formula & system & method & remark & spin density integrated over the atom's Voronoi cell [electrons] \\
\hline
elemental silicon & v$_\text{Si}$–v$_\text{Si}$ complex, charge +1, spin 1/2, about C2h symmetry, nucleus: Si with 4 Si at 2.35 to 2.37 Å, 3.8 Å from the atom with the most spin, mean of 2 alike & PBEsol on HSE06 geometries & the ground state is unsure; not the lowest state that a search found & 0.024 \\